Computed values

compound	system	method	remark	oxygen-17 quadrupolar coupling C_Q [MHz]
a-InGaZnO (In:Ga:Zn = 3:1:1)	O atom (bonded to 2 In, 1 Ga and 1 Zn; 2.79 Å from the defect) at an O vacancy holding two H (charge 0; as two H on metals; the missing O was bonded to 2 In and 2 Zn; nearest metals Zn at 1.9 Å, In at 2.2 Å, Zn at 2.5 Å, In at 2.5 Å and Zn at 3.0 Å)	HSE06 on r2SCAN geometries	such values missed their lab check; a learned potential made the glass	1.71